Computed values

At the r2SCAN level, a Pt_{Sr} center in Aurivillius-phase strontium bismuth tantalum oxide (space group Cmc21) shows a platinum Bader net charge at a total defect charge of +4 of 1.59 e, a platinum Bader net charge at a total defect charge of +2 of 1.53 e, a platinum Bader net charge at a total defect charge of 0 of 0.79 e and a platinum Bader net charge at a total defect charge of -2 of 0.00 e.